Computed values

Calculations on CuAgN2C2O2 (C2/m) with HSE06+D3 (remark: doubtful: the cell and its end members may not have kept one structure) yield an energy of mixing ΔE_mix (reference states: AgNCO and CuNCO, both in space group Cmcm) of -9.745 meV atom⁻¹.